DFT results

## gas-phase protonolysis TS for WO₂Cl₂ + CH₃CH₂OH → WO₂(CH₃CH₂O)Cl + HCl, on the S = 0 spin surface
ωB97X-D3(BJ) results
breaking tungsten–chlorine bond distance: 2.75 Å
breaking-bond W-Cl MBO: 0.38
breaking hydrogen–oxygen bond distance: 1.32 Å
breaking-bond H-O MBO: 0.28
length of the forming W–O bond: 1.97 Å
Mayer bond order of the forming W-O bond: 0.76